Crystal & Case & Theory & Remark & Vacuum-level shift upon adsorption (vs. the adsorbate-free surface) [eV] \\
\hline
clean In$_{0.5}$Ga$_{0.5}$As(110) slab & intact adsorbed H2S, surface coverage 0.69 nm⁻² & r2SCAN on r2SCAN+rVV10 geometries & the alloy is an ordered stand-in & -0.15 \\